Computed values

We ran r²SCAN on a neutral Ga vacancy (site 2 of 2) in V12AuGa3 (Pmmm) (32-atom cell) and found that its DOS within ~0.4 eV of EF is 1.210 states/eV per atom.

When Nb6FeAs2 (P31m) is calculated with GGA-PBEsol, the DOS within ~0.4 eV of EF is 0.706 states/eV per atom.

We ran HISS on a W_Ti center (site 2 of 2) in Ti4SnC2P (P-6m2) (1 in 16) and found that its DOS within ~0.4 eV of EF is 0.254 states/eV per atom.

We ran HSE on a V_Ta^0 center (next to 3 C and 3 N) in Ta4WC2N3 (Cm) (30-atom cell) and found that its DOS within ~0.4 eV of EF is 0.216 states/eV per atom.